Calculated properties

Q: What does r²SCAN+rVV10 give for Rb2AcSbTe4 [P2/m]?
A: The barycentre of the filled part of the Sb 5s band referenced to the valence band edge E_v is -8.07 eV, the electron occupation of the 5p subshell per antimony atom is 2.5, the electron occupation of the 5s subshell per tellurium atom is 1.8, the barycentre of the filled part of the Te 5s band referenced to the valence band edge E_v is -9.80 eV, the electron occupation of the 5p subshell per tellurium atom is 4.7 and the barycentre of the filled part of the Te 5p band referenced to the valence band edge E_v is -1.22 eV.

Q: What does r²SCAN give for intermetallic Pd2Au6Al [C2/m]?
A: The principal component of the electric field gradient at the palladium site is 5.84 ×10²¹ V/m², the Pd quadrupolar asymmetry parameter η_Q is 0.30, the Pd quadrupolar coupling magnitude is 93.2 MHz, the highest pure quadrupole resonance frequency of palladium is 27.5 MHz, the principal component of the electric field gradient at the aluminum site is 2.23 ×10²¹ V/m² and the Al quadrupolar asymmetry parameter η_Q is 0.76.

Task: estimate the r²SCAN result for the dysprosium sulfide Dy5S7 [C2/m].
Answer: shear modulus of elasticity 42.5 GPa, modulus of elasticity 109 GPa, Poisson's ratio 0.29, theoretical density 6.32 g/cm3, K 84.6 GPa and universal anisotropy factor A_U 0.41
In the lab, Dy5S7 (C2/m) shows a density of 6.35 g/cm³.

Q: What does r²SCAN give for intermetallic Zr2TaNi [P4/mmm]?
A: The calculated energy band gap is 0.0 eV.

Q: What does r²SCAN shifted to the HSE06 gap + spin-orbit coupling give for CsK2At3 [P-3m1]?
A: The n_⊥c (λ = 589 nm) is 1.91 and the refractive index for 589 nm light polarised parallel to the c-axis is 1.92.

Task: estimate the r²SCAN result for Er2CoAl3 [P63/mmc].
Answer: Er 5d PDOS at E_F (states/eV/Er atom) 0.64, Co 3d PDOS at E_F (states/eV/Co atom) 0.58 and Al 3p PDOS at E_F (states/eV/Al atom) 0.19

Task: estimate the r²SCAN result for Ba5AgAu4 [P4/mmm].
Answer: width of the photon-energy range with hyperbolic dispersion 0.00 eV and average interband contribution to Im(ε) in the 800–2500 nm range 3.9

Q: What does r²SCAN give for intermetallic TaPd5Pt6 [Immm]?
A: The formation energy from the elements is -0.3 eV per atom.

Task: estimate the r²SCAN result for intermetallic YPd4GaAl2 [R-3m].
Answer: principal component of the electric field gradient at the yttrium site -2.34 ×10²¹ V/m², Y quadrupolar asymmetry parameter η_Q 0.00, principal component of the electric field gradient at the gallium site -0.24 ×10²¹ V/m², Ga quadrupolar asymmetry parameter η_Q 0.00, Ga quadrupolar coupling magnitude 0.997 MHz and highest pure quadrupole resonance frequency of gallium 0.498 MHz

Q: What does r²SCAN+rVV10 give for C26H38N2 [P-1]?
A: The electron DOS effective mass is 6.1 m_0, the effective density of states for electrons at room temperature is 3.8e+20 cm⁻³, the energy separation between the two lowest conduction bands is 0.00 eV, the effective mass (holes) is 37 m_0, the hole DOS effective mass is 15 m_0 and the N_V (300 K) is 1.4e+21 cm⁻³.

Q: What does r²SCAN give for SrRhGe2Si [I4mm]?
A: The principal component of the electric field gradient at the germanium site is 13.6 ×10²¹ V/m², the Ge quadrupolar asymmetry parameter η_Q is 0.29, the Ge quadrupolar coupling magnitude is 64.4 MHz, the highest pure quadrupole resonance frequency of germanium is 10.7 MHz, the principal component of the electric field gradient at the silicon site is -3.60 ×10²¹ V/m² and the Si quadrupolar asymmetry parameter η_Q is 0.00.

Task: estimate the r²SCAN result for Ca2PtIn6 [P-3m1].
Answer: In quadrupolar coupling magnitude 114 MHz and highest pure quadrupole resonance frequency of indium 18.8 MHz

Q: What does r²SCAN give for LaVON2 [P1]?
A: The electron occupation of the 5d subshell per lanthanum atom is 1.2, the barycentre of the filled part of the La 5d band referenced to the valence band edge E_v is -3.23 eV, the electron occupation of the 4f subshell per lanthanum atom is 0.2, the barycentre of the filled part of the La 4f band referenced to the valence band edge E_v is -2.07 eV, the electron occupation of the 3d subshell per vanadium atom is 3.1 and the barycentre of the filled part of the V 3d band referenced to the valence band edge E_v is -3.40 eV.

Q: What does r²SCAN give for the scandium gallium antimonide Sc6GaSb2 [P-62m]?
A: The imaginary part of the dielectric constant due to interband transitions at 3 eV is 10 and the imaginary part of the dielectric constant due to interband transitions at 5 eV is 8.1.

Task: estimate the r²SCAN result for the calcium silver oxide CaAgO2 [Pmma].
Answer: ⟨V_Bader⟩(Ag) 15.8 Å³, ⟨V_Bader⟩(Ca) 11.4 Å³ and ⟨V_Bader⟩(O) 13.0 Å³

Task: estimate the r²SCAN shifted to the HSE06 gap result for the silver mercury fluoride AgHgF3 [R3c].
Answer: refractive index n (λ → ∞) 1.89, ε_∞ 3.56, n at 589 nm 2.05, birefringence in the long-wavelength limit 0.014, 589 nm birefringence 0.084 and absorption threshold for vertical transitions at α = 1 μm⁻¹ 2.02 eV